Calculated properties

Crystal	Case	Method	Remark	Result
O2_i molecule in a-In-Ga-Zn-O at an In:Ga:Zn atomic ratio of 2:1:2	at a site beside a void where it rests at charge 0 as a triplet O2 molecule, with O bonded to Zn at 2.36 Å, and O bonded to no metal	HSE06 (relaxed in HSE06)	a learned potential made the glass; not checked against measurements, and a related check on crystals missed; one site in one model	effective correlation energy U 0.19 eV
amorphous Al2O3 with 7.2 OH per nm²	dicarbonyl(methylcyclopentadienyl)(nitrosyl)molybdenum adsorbed on a full inhibitor layer of acetylacetone (enol) (bound by Hacac + OH* → C5H7O2* + H2O; 3.6 per nm²), less one molecule per cell,, 1.11 nm² cell	HSE06-D3(BJ)//r2SCAN+rVV10	not checked against measurements; one patch of a glass that a learned potential made; the slab has a lower form	E_ads of the molecule (negative = bound) -0.67 eV
the aqueous cleavage of the Si-Ge bond of SiH3-GeH3 (a cluster model of SiGe) by HF2⁻	3 further explicit waters, etchant at 1 mol/L, associative path	B3LYP-D4/C-PCM	this method missed its lab check; ωB97M-V's barriers for Ge and SiGe are far above those from measured etch rates	free energy rise between the two structures that determine the ωB97M-V barrier (25 °C) 94.7 kJ mol⁻¹
HF attack on a SiHF2-GeH3 cluster representing SiGe with Si–Ge bond rupture in aqueous medium	3 further explicit waters, etchant at 1 mol/L, associative path	LC-ωPBE-D3(BJ)/SMD//B3LYP-D4	this method missed its lab check; in ωB97M-V/SMD it lies below a neighboring minimum, so is no barrier from that side	G(TS1) − G(separated reactants) for Si–F bond formation with H transfer at 25 °C 27.1 kJ mol⁻¹